First-principles data

| Crystal | Space group | System | Method | Remark | Result |
|---|---|---|---|---|---|
| cubic ZnSe | F-43m | coherent (111) twin boundary, rotation twin, stretched 3% perpendicular to the twin plane, work against the corresponding constant stress counted | LDA on r2SCAN geometries | - | step in an electron's potential energy across the fault (going towards the cation face) -0.001 eV |
| gaseous InCpMe2⁻ | - | doublet, rearranged, anion of: (cyclopentadienyl)dimethylindium | ωB97X-D3(BJ) | - | Hirshfeld charge on the In atom 0.23 e; Hirshfeld spin population on the In atom 0.69 |
| a-InGaZnO (In:Ga:Zn = 1:1:4) | - | O atom (bonded to 2 In and 2 Zn; to 1 In and 3 Zn without the defect; 3.61 Å from the defect) at an O vacancy holding one H (charge -1; as H on metal; the missing O was bonded to 1 In and 3 Zn; nearest metals Zn at 1.6 Å, Zn at 1.8 Å, In at 2.0 Å, Zn at 2.1 Å and Zn at 3.5 Å) | HSE06 on r2SCAN geometries | such values missed their lab check; a learned potential made the glass; it may ionize in a larger cell; metals trap two of the electrons, and in HSE06 such forms are almost never as stable as charge +1 | quadrupole coupling C_Q of ¹⁷O -1.52 MHz |
| Rh(CH2CHCH2)(CO)2* fragmentation step giving Rh(CO)2* + CH2CHCH2* on an Rh(111) slab | - | - | rev-vdW-DF2 | this method puts whole depositions too far uphill | reaction energy (each species adsorbed separately) -0.18 eV |
| Si3Ge (P-4m2) containing 1.5×10²¹ Al atoms/cm³ in place of 12.5% of the Ge atoms | - | ordered-alloy model without spin-orbit coupling, periodic arrangement of neutral dopant atoms, undoped bulk r2SCAN cell dimensions | TASK on r2SCAN geometries | not checked against measurements | shift of the valence band edge on doping (aligned at the host's cores) 0.193 eV; spectral weight kept by the valence band edge 94 %; share of the valence band edge on Al 4.1 %; shift of the conduction band edge on doping (aligned at the host's cores) 0.139 eV; spectral weight kept by the conduction band edge 90 %; share of the conduction band edge on Al 2.1 % |
| stack of Al2O3 on In-terminated InAs(001) | - | interface 2, the lower cation-terminated (001) face of InAs against Al2O3 | r2SCAN | one small model of the interface; the same calculation in HSE06 missed its lab check | valence band offset (VBM of InAs less that of amorphous Al2O3) 1.25 eV; conduction band offset (CBM of amorphous Al2O3 less that of InAs) 3.14 eV |
| missing O atom with 2 H atoms added, near the boundary of amorphous Al2O3 on amorphous InGaZnO4 | - | within non-crystalline Al2O3, 0.4 Å from interface no. 2 | HSE06 | one site in one model | net spin moment (charge state 0) 0.00 μB |
| clean (2 × 1) Si(001) surface | - | band of the As-H stretch of AsH2 bonded to Si (the higher in wavenumber of 2 such; one mode per cell) at the reacting site after the step AsH3(g) → AsH2* + H* (at neighbouring atoms of two dimers in one row (bare Si and bare Ge)), A_cell = 2.4 nm² | rev-vdW-DF2 | the product may have lower forms | mean length of the stretching bonds 1.539 Å |